Calculated properties

Crystal  Symmetry  System  Functional  Remark  Result
ruthenium metal  P63/mmc  Re solute–vacancy exchange jump into a neighboring Ru site, hop length 2.7 Å, hop vector (1, 1, 0) in units of the lattice vectors a, b, c  r²SCAN  not checked against measurements  energy barrier Eb 2.55 eV
4H-silicon carbide  -  Zn_Si, 4H polytype, charge +1, spin 3/2, on the hexagonal site of Si, about C3v symmetry, nucleus: C with 3 Si at 1.87 Å and 1 Zn at 2.08 Å, with the most spin, mean of 4 alike  PBEsol on HSE06 geometries  -  A_iso(¹³C) 6.87 MHz; b(¹³C) (where A∥ = a + 2b) 7.65 MHz; net unpaired spin inside the atomic Voronoi polyhedron 0.307 electrons
ZrAl  Cmcm  0.2 atomic percent excess zirconium  RPBE + dilute-defect thermodynamics  the same calculation in r2SCAN missed its lab check on diffusion in compounds  apparent activation energy for diffusion parallel to c by the Al vacancy mechanism at 300 °C, formation and migration energies combined 2.34 eV; apparent activation energy for diffusion parallel to c by the Zr vacancy mechanism at 300 °C, formation and migration energies combined 4.79 eV; apparent c-axis diffusion activation energy at 300 °C, Al antisite–vacancy complex mechanism, formation plus migration 6.94 eV; apparent c-axis diffusion activation energy at 300 °C, Zr antisite–vacancy complex mechanism, formation plus migration 1.89 eV; c-axis effective activation energy for diffusion mediated by Al interstitials at 300 °C, E_f + Em 4.36 eV; c-axis effective activation energy for diffusion mediated by Zr interstitials at 300 °C, E_f + Em 3.63 eV
bare amorphous Al2O3  -  reaction Al* + BF3(g) → [1 B in Al's place]* + AlF3(g) at a top Al atom (originally bonded to 3 O), 1.11 nm² cell  HSE06-D3(BJ)//r2SCAN+rVV10  not checked against measurements; one patch of a glass that a learned potential made  ΔE_conv -0.07 eV
gas-phase EI fragmentation pathway CrOBr + e⁻ → CrBr + O⁺ + 2e⁻  -  -  B2GP-PLYP-D3(BJ)//ωB97X-D3(BJ)  not checked against measurements; spin-contaminated  thermodynamic threshold (T = 0 K) 18.10 eV
W(110) with adsorbed CH3C(C)CH  -  -  rev-vdW-DF2  -  closest C(ads)–W(surf) contact 2.00 Å; r_max(C–C), adsorbate-internal bonds 1.50 Å; longest C-H bond length in the adsorbate 1.11 Å
Ge(100)-(2×1) with coadsorbed OH and H (one pair per dimer, all OH along one edge of the dimer row)  -  band of the bend of OH bonded to Ge and Hf (the higher in wavenumber of 2 such; one mode per cell) at the reacting site after the step O-H* + HfCl4 → O-HfCl3* + HCl, simulation cell of 1.3 nm²  GGA-PBEsol  the product may have lower forms  ω_harm 979 cm-1
gas-phase dissociation Ta(vinyl)F4 → TaF4 + C2H3  -  -  PBE0-D3(BJ)//ωB97X-D3(BJ)  not checked against measurements  ΔE_diss(0 K) 3.32 eV
amorphous InGaZnO4  -  O atom (bonded to 1 In and 2 Zn; 3.52 Å from the defect) at interstitial H (charge -1; as a hydroxyl; nearest metals Zn at 2.2 Å, Zn at 2.3 Å, Ga at 2.4 Å, In at 2.7 Å and In at 3.0 Å)  r²SCAN  not checked against measurements; a learned potential made the glass; it may ionize in a larger cell; metals trap two of the electrons, and in HSE06 such forms are almost never as stable as charge +1; includes a lasting rearrangement of the glass; without the cell's charged background, about 0.2 eV higher per unit of positive charge; with the core hole its sign may differ  initial-state O 1s core-level binding energy shift relative to the O average in the defect-free film -0.60 eV; initial-state O 1s core-level binding energy shift relative to the same atom in the defect-free structure 0.14 eV
gas-phase ion-pair formation e⁻ + YH(NHMe)2 → YH(NHMe)⁻ + NHMe⁺ (rearranged) + e⁻  -  -  CCSD(T)//ωB97X-D3(BJ)  not checked against measurements  thermodynamic threshold (T = 0 K) 8.96 eV
the reaction TaI5(g) + 13/4 SiH3CH3(g) → TaSi2(s) + 5/4 SiI4(g) + 13/4 H2(g) + 13/4 CH4(g)  -  -  RPBE//rev-vdW-DF2  this method missed its lab check, putting depositions too far uphill  electronic energy of reaction -2.15 eV; ΔG_rxn (200 °C, each gas at 1 bar) -3.68 eV; ΔG_rxn (300 °C, each gas at 1 bar) -4.00 eV; ΔG_rxn (400 °C, each gas at 1 bar) -4.32 eV
beta-silicon nitride  -  La_Si, La shifted off its lattice site (interstitial-like, adjacent vacancy), net defect charge -1, no phonon scattering by carriers, direction-averaged  HSE06 (partly with r2SCAN force constants) + T-matrix and Boltzmann transport  the same calculation in r2SCAN missed its lab check on dopants that give free carriers; the defect's scattering is probably a little low; this method makes the pure crystal's conductivity far too high; a defect's relative effect may be much too large  defect density required to reduce the lattice thermal conductivity by 10% at room temperature 2e+18 cm⁻³; defect density required to reduce the lattice thermal conductivity by 50% at room temperature 2.7e+19 cm⁻³